| crystal | space group | case | theory | result |
|---|---|---|---|---|
| 2H-MoTe2 | P63/mmc | +1% biaxial strain in the (0001) plane | rev-vdW-DF2 | εzz (z normal to the (0001) plane) -0.511 % |
| ordered In0.5Al0.5P | P3m1 | - | PBE+D3 | cell volume per atom 23 Å³ per atom |